PBE0-D3(BJ)/SMD//B3LYP-D4 run on breaking of the Si–O bond by aqueous H₃PO₄ in a Si(OSiH₃)₂(NH₂)-OSiH₃ cluster representing silicon oxynitride, 3 additional explicit water molecules, 1 M etchant, associative pathway, not the lowest path found (remark: this method missed its lab check; rough, as a constrained structure stands in for a saddle) finished: Gibbs energy barrier at 25 °C (largest rise from the reactants or any minimum reached first) = 46.8 kJ/mol
ωB97M-V/SMD//B3LYP-D4 run on Mo–O bond scission in MoO₂(OH)-OMoO₂OH, a molecular model of MoO₃, via acidic hydrolysis with H₃O⁺ in water, 1 M etchant, no further explicit water, hydrolysis (remark: this method missed its lab check; rough, as its top isn't a saddle; the metal has fewer neighbors than in many solids, so may react far more easily than its film; the metal may hold too few waters; with so few waters the barrier may be far off; ωB97M-V's barriers on metals are below measured ones; forms with a further bridge, which can be much lower, were left out) finished: Gibbs energy barrier at 25 °C (largest rise from the reactants or any minimum reached first) = 43.8 kJ/mol, log10 of the Eyring rate per bond in s⁻¹ (25 °C, 1 mol/L of etchant) = 5.1